- BaY2O4 in Fd-3m, #227: r2SCAN+D3(BJ) direction-averaged optical dielectric constant 3.657, polarization-averaged long-wavelength refractive index 1.912, optical birefringence (extraordinary minus ordinary) 0.000
- Ag2VPO6 in C2/m, at 6 GPa: r2SCAN+D3(BJ)-ATM direction-averaged optical dielectric constant 4.892, polarization-averaged long-wavelength refractive index 2.212
- Sr2HfSnO6 in C2/m, #12: AM05 direction-averaged optical dielectric constant 4.186, polarization-averaged long-wavelength refractive index 2.046
- K4Na2Li2Te3Se in Fmm2, #42: AK13 direction-averaged optical dielectric constant 3.250, polarization-averaged long-wavelength refractive index 1.803
- YTlSe2 in R-3m, #166: DFT-r2SCAN direction-averaged optical dielectric constant 7.221, polarization-averaged long-wavelength refractive index 2.687
- YSc2InN4 in I-4m2: EV93 (remark: doubtful) direction-averaged optical dielectric constant 9.733, polarization-averaged long-wavelength refractive index 3.120
- CdSnGeZnO4 in Pm, #6: DFT-PBEsol (remark: doubtful) direction-averaged optical dielectric constant 10.56, polarization-averaged long-wavelength refractive index 3.250
- Na3BiSb2Te6 in C2/m: DFT-r2SCAN (remark: doubtful) direction-averaged optical dielectric constant 13.19, polarization-averaged long-wavelength refractive index 3.631